DFT results

Q: What does DFT-PBEsol give for randomly placed Cu atoms on Ta sites in TaC (tantalum carbide) (space group Fm$\bar{3}$m, No. 225) (12.0 per 100 lattice sites, or 24% of the Ta sites) (remark: not fully relaxed)?
A: The typical Cu–Cu nearest-neighbor distance is 2.89 Å, the typical shortest Cu–Ta distance for each Cu atom is 2.94 Å, the typical shortest Cu–C distance for each Cu atom is 2.09 Å, the typical Ta–Ta nearest-neighbor distance is 3.08 Å, the typical shortest Ta–C distance for each Ta atom is 2.15 Å and the typical C–C nearest-neighbor distance is 3.06 Å.